Q: What does r2SCAN+rVV10 give for AgVCl<sub>4</sub> (Fdd2)?
A: The density is 3.82 g/cc and the cohesive energy E<sub>c</sub> is 3.50 eV atom⁻¹.

Task: estimate the hybrid DFT (HSE06) result for CsK<sub>2</sub>Lu<sub>3</sub>O<sub>6</sub> (P-3m1).
Answer: calculated energy gap 4.08 eV